Simulation summary

We ran r2SCAN on the (11-22) surface of BaPtAs (P-6m2) and found that its surface formation energy is 0.7 J/m2. We ran r²SCAN+rVV10 on the monoclinic Bi<sub>4</sub>KPtRh<sub>3</sub>Sr(100) surface (Pm) and found that its surface formation energy is 0.8 J/m2. When the rhombohedral Mo<sub>2</sub>SSe<sub>3</sub>(11-20) surface (R3m) is calculated with r2SCAN, the surface formation energy is 1.2 J/m2. We ran r2SCAN on the (043) surface of Sr23SiO24 (Cm) (remark: may be polar) and found that its surface formation energy is 0.6 J/m2.